## NiAl5(110) slab (space group P4/mmm, tetragonal), t_film = 7.9 Å
r2SCAN meta-GGA results
remark: doubtful
density of states within about 0.2 eV of the Fermi level: 0.456 states/eV per atom